DFT results

| compound | system | method | remark | length of the breaking W-F bond in the transition state [Å] | forming F-Si bond distance at the TS [Å] | imaginary frequency of the transition state (magnitude, rigid slab) [cm^-1] | q_Bader(ads) at the TS [e] | ZPE correction to the forward barrier [eV] |
|---|---|---|---|---|---|---|---|---|
| WF6* + Si* → WF5* + SiF* on tetragonal WSi2(112) (Si termination, precovered with 14.5 Si per nm²) | supercell area of 1.24 nm² | rev-vdW-DF2 | the surface itself rearranges; the layer rearranges into a lower form than its reference; the search may have missed a lower arrangement of the layer; DFT didn't follow the whole path | 2.02 | 2.19 | 109 | -0.46 | 0.00 |